* TaNi3 (Pm-3m): PBEsol elastic constant C44 3.31 GPa, Poisson's ratio (Hill average) 0.481
* SrMg2Hg2 (I4/mmm), +1.6% biaxial strain in the (100) plane: HSE06 (remark: doubtful: the k-mesh, or the interpolation on it, may be too coarse) density of states within about 0.2 eV of the Fermi level 0.500 states/eV per atom, energy relative to the unstrained cell 3.258 meV/atom, mean in-plane stress, positive in tension 1.106 GPa